Computed values

r2SCAN meta-GGA predicts that Lu2PdAg (space group P4/mmm) (at the lattice parameters of Y2PdAg) has a mean density of states in a window of roughly ±0.2 eV centred on E_F of 0.645 states/eV per atom.
DFT (PBEsol) predicts that Cu2HgGeTe2SSe (space group Cm) has a cell volume per atom of 24.4 Å³ per atom.
r2SCAN meta-GGA predicts that Ca3PbS4 (space group P4/mmm) (at 8 GPa) has a theoretical E_g (direct) of 1.150 eV.
DFT (PBEsol) gives SrCa2SSe2 (space group Immm) a minimum optical phonon frequency ω_min at the Γ point (imaginary modes negative) of 106.9 cm-1, a mean electronic dielectric constant ε_∞ of 5.511 and a mean long-wavelength refractive index of 2.348.
SevenNet-l3i5 (machine-learned potential) gives In5N4P (space group R3m) (under 10 GPa pressure) (remark: without LO-TO splitting) a highest optical phonon frequency at Γ of 584 cm-1.
DFT (PBEsol) predicts that Sc2PBi (space group P63/mmc) has a minimum optical phonon frequency ω_min at the Γ point (imaginary modes negative) of 51.74 cm-1.
HSE06 hybrid DFT predicts that CoPS (space group Pmn21) has a theoretical E_g (direct) of 1.855 eV, a direction-averaged hole mass m_h (harmonic mean) of 0.343 m_0, a G_H of 129.0 GPa, a Young's modulus (Voigt–Reuss–Hill average) of 303.5 GPa, an isotropic Poisson ratio (VRH) of 0.177 and a polycrystalline longitudinal elastic wave velocity v_l of 8.053 km/s.
LAK predicts that Si2Ge3C (space group Imm2) (under 10 GPa pressure) has a cell volume per atom of 17.1 Å³ per atom.
r2SCAN meta-GGA predicts that In4BSb5 (space group Imm2) has a cell volume per atom of 31.2 Å³ per atom.
DFT-LDA gives ScInN2 (space group P3m1) a CBM effective mass of 0.22 m_0.
r2SCAN meta-GGA predicts that Mg3BeO4 (space group P63mc) has a theoretical electronic band gap of 4.56 eV.
r2SCAN meta-GGA predicts that tetragonal SrTiO3 (space group I4/mcm) has a ΔE_f of -3.46 eV/atom. As measured, SrTiO3 (Pm-3m) has a formation enthalpy of -398.9 kcal/mol.
HSE06 hybrid DFT predicts that BeZnSeTe (space group Pmm2) (+3.6% uniaxial strain along [001]) has a theoretical E_g (direct) of 2.286 eV.
mBEEF gives Ga2AlNSb2 (space group Imm2) a ΔE_f of -0.18 eV/atom.
DFT (PBEsol) predicts that NbRh2Hg (space group Fmmm) has a cell volume per atom of 15.6 Å³ per atom.
HSE06 hybrid DFT predicts that Pt2IrZn (space group Cmmm) (at the lattice parameters of Pt2NiZn) has a mean density of states in a window of roughly ±0.2 eV centred on E_F of 0.432 states/eV per atom and a ⟨v_F⟩ of 7.098 10⁵ m/s.